r2SCAN run on TaNb3Ni2 [Fmm2] finished: states at the Fermi level = 1.11 per eV per atom
r2SCAN+rVV10 run on monoclinic Rb2Cu2CrTe4 [C2/m, No. 12] finished: states at the Fermi level = 0.28 per eV per atom
r2SCAN run on tetragonal Y5NiZn4 [P4/mmm, No. 123] finished: states at the Fermi level = 0.80 per eV per atom
r2SCAN run on hexagonal V2Rh3Ir3 [P-6m2, No. 187] finished: states at the Fermi level = 0.44 per eV per atom
r2SCAN run on tetragonal SrIr2GeSi [I4mm, No. 107] finished: states at the Fermi level = 0.24 per eV per atom
r2SCAN run on orthorhombic CsPtNpO6 [Imma, No. 74] finished: states at the Fermi level = 0.63 per eV per atom
r2SCAN+rVV10 run on AgAuTe4 [P2/c] finished: states at the Fermi level = 0.041 per eV per atom
r2SCAN run on CsC8 [P6222] finished: states at the Fermi level = 0.18 per eV per atom
r2SCAN run on tetragonal V2ZnGa [P4/mmm, No. 123] finished: states at the Fermi level = 0.33 per eV per atom
r2SCAN run on Zr5BiAs2 [I4/mcm] finished: states at the Fermi level = 0.49 per eV per atom
r2SCAN run on hexagonal ErAgSn [P-62m, No. 189] finished: states at the Fermi level = 0.13 per eV per atom
r2SCAN run on cubic V6IrGe [Pm-3, No. 200] finished: states at the Fermi level = 0.99 per eV per atom